Calculated properties

Q: What does r2SCAN+rVV10 give for the reaction Al* + F* + Hacac(g) → Al(acac)* + HF(g) at a top Al atom (originally bonded to 3 F and 3 O) on fluorinated α-phase Al₂O₃(0001) with 10.2 F per square nanometre (surface: rebuilt, cell area: 1.37 nm²) (remark: not checked against measurements; the starting site has a lower form; the surface has many rebuilt forms, and lower ones may exist)?
A: The reaction energy of the ligand's uptake is -1.65 eV.

Task: estimate the HSE06-D3(BJ)//r2SCAN+rVV10 result for the reaction Hf(SCH3)* + CH3SH(g) → Hf(SCH3)2* + H* (on O) at a top Hf atom (originally bonded to 6 O) on m-HfO₂(-111), clean surface (1.31 nm² supercell) (remark: not checked against measurements).
Answer: reaction energy of the ligand's uptake -1.55 eV

Q: What does ωB97M-V//r2SCAN+rVV10 give for the reaction Mg* + F* + Sn(acac)2(g) → Mg(acac)* + SnF(acac)(g) at a top Mg atom (originally bonded to 5 F) on MgF2(110) (1.58 nm² cell) (remark: not checked against measurements)?
A: The reaction energy of the ligand's uptake is -0.60 eV.

Q: What does ωB97M-V//r2SCAN+rVV10 give for the reaction Hf(CO)* + CO(g) → Hf(CO)2* at a top Hf atom (originally bonded to 6 F) on (100) facet of HfF₄ (1.52 nm² supercell) (remark: not checked against measurements)?
A: The reaction energy of the ligand's uptake is -0.32 eV.

Task: estimate the HSE06-D3(BJ)//r2SCAN+rVV10 result for the reaction ZnCl2* + CO(g) → ZnCl2(CO)* at a top Zn atom (originally bonded to 3 O) on clean (10-10) facet of wurtzite-structure ZnO (1.34 nm² supercell) (remark: not checked against measurements; a state may be metastable).
Answer: reaction energy of the ligand's uptake -0.24 eV

Q: What does r2SCAN+rVV10 give for the reaction Al(HCOO)* + F* + HCOOH(g) → Al(HCOO)2* + HF(g) at a top Al atom (originally bonded to 5 F) on α-AlF₃(01-12) at the pentacoordinated surface site (1.92 nm² supercell) (remark: not checked against measurements; a state may be metastable)?
A: The reaction energy of the ligand's uptake is 0.10 eV.

Q: What does rev-vdW-DF2//r2SCAN+rVV10 give for the reaction Zr* + F* + Si(CH3)3(OCH3)(g) → Zr(OCH3)* + SiF(CH3)3(g) at a top Zr atom (originally bonded to 6 F) on beta-ZrF₄ (-111) (1.80 nm² supercell) (remark: not checked against measurements)?
A: The reaction energy of the ligand's uptake is -0.44 eV.

Q: What does RPBE//r2SCAN+rVV10 give for the reaction Sn(acac)3* + F* + Sn(acac)2(g) → Sn(acac)4* + SnF(acac)(g) at a top Sn atom (originally bonded to 6 F) on (001) facet of SnF₄ (1.65 nm² supercell) (remark: not checked against measurements; a state is an ion pair, not a neutral adsorbed molecule; a state may be metastable; crowded by its periodic images)?
A: The reaction energy of the ligand's uptake is 0.16 eV.

Task: estimate the r2SCAN+rVV10 result for the reaction Hf(CH3)3* + F* + Al(CH3)3(g) → Hf(CH3)4* + AlF(CH3)2(g) at a top Hf atom (originally bonded to 6 F) on HfF₄ in the amorphous phase (1.39 nm² supercell) (remark: not checked against measurements; one site of one small amorphous model).
Answer: reaction energy of the ligand's uptake 1.06 eV

Task: estimate the r2SCAN+rVV10 result for the reaction Co* + TMEDA(g) → Co(TMEDA)* (TMEDA = tetramethylethylenediamine) at a top Co atom (originally bonded to 5 Cl) on (10-14) facet of CoCl₂ (1.49 nm² supercell) (remark: not checked against measurements).
Answer: reaction energy of the ligand's uptake -1.66 eV

Task: estimate the RPBE//r2SCAN+rVV10 result for the reaction ZrBr3* + F* + SiBr4(g) → ZrBr4* + SiFBr3(g) at a top Zr atom (originally bonded to already come out onto the surface, 6.4 Å from its site, and has 6 F) on fluorinated (-111)-oriented slab of monoclinic ZrO₂ with 18.0 × 10¹⁴ fluorine atoms per cm² (surface: rebuilt, cell area: 1.33 nm²) (remark: not checked against measurements; a state may be metastable; includes a rearrangement of the surface; the surface has many rebuilt forms, and lower ones may exist; the surface is metastable, as it has a lower form).
Answer: reaction energy of the ligand's uptake 0.20 eV

Task: estimate the RPBE//r2SCAN+rVV10 result for the reaction La(acac)2* + Hacac(g) → La(acac)3* + H* (on O) at a top La atom (originally bonded to 6 O) on bare hexagonal La2O3(0001) (1.20 nm² cell) (remark: not checked against measurements; a state may be metastable; crowded by its periodic images).
Answer: reaction energy of the ligand's uptake -0.35 eV

Task: estimate the r2SCAN+rVV10 result for the reaction Ga(acac)* + F* + Hacac(g) → Ga(acac)2* + HF(g) at a top Ga atom (originally bonded to 3 F and 2 O) on fluorinated β-Ga₂O₃(010) with 11.6×10¹⁴ F/cm² (1.37 nm² supercell) (remark: not checked against measurements; a state may be metastable; the surface is metastable, as it has a lower form).
Answer: reaction energy of the ligand's uptake -0.25 eV

Q: What does ωB97M-V//r2SCAN+rVV10 give for the reaction Y* + F* + Ga(NMe2)3(g) → Y(NMe2)* + GaF(NMe2)2(g) at a top Y atom (originally bonded to 8 F) on YF3(010) (1.66 nm² cell) (remark: not checked against measurements)?
A: The reaction energy of the ligand's uptake is 0.73 eV.

Task: estimate the RPBE//r2SCAN+rVV10 result for the reaction In(C2H5)2* + F* + C2H6(g) → In(C2H5)3* + HF(g) at a top In atom (originally bonded to 6 F) on (01-12) facet of InF₃ (1.17 nm² supercell) (remark: not checked against measurements; a ligand is more a radical than an anion; a state may be metastable; electrons also move or pair; its electronic state is in doubt).
Answer: reaction energy of the ligand's uptake 2.91 eV

Task: estimate the r2SCAN+rVV10 result for the reaction Ga* + F* + Hacac(g) → Ga(acac)* + HF(g) at a top Ga atom (originally bonded to 5 F) on 5-fold site on the GaF₃(01-12) surface (2.01 nm² supercell) (remark: not checked against measurements).
Answer: reaction energy of the ligand's uptake -1.24 eV